Compound  Space group  System  Method  Remark  Result
the gas-phase reaction HfCp2Cl2 + C6H5OH → Hf(OC6H5)CpCl2 + CpH  -  second reactant: a molecular model of a phenolic hydroxyl; surface modeled: an oxidised carbon mask, or a resist  ωB97X-D3(BJ)  -  entropy of the singlet transition state relative to the separated reactants at 298 K and 1 bar -188.0 J/(mol K); change in zero-point energy on going from the free reactants to the singlet transition state -13.6 kJ/mol
a free-standing (001) film of 10 cation layers cut from rutile (P42/mnm) TiO2  -  2×2 cell, with 4 × (O replaced by NH) on each face per 84 Å² cell  PBEsol on r²SCAN+rVV10 geometries  not checked against measurements; sensitive to the arrangement of H  magnitude of the vacuum-level offset between the two faces 0.02 eV
Ag  Fm-3m  Mo on Ag's site  r2SCAN meta-GGA  the same calculation in PBEsol missed its lab check  principal value of the isotropic elastic dipole tensor, P (positive = expansive) 1.1 eV
F on O's site in amorphous In-Ga-Zn oxide (In:Ga:Zn = 1:4:1)  -  mean over sites  DD-PBE0  a learned potential made the glass; not checked against measurements; some of its traps are shallow in r2SCAN, and may ionise in a larger cell  E_c − ε(−1/+1) -0.02 eV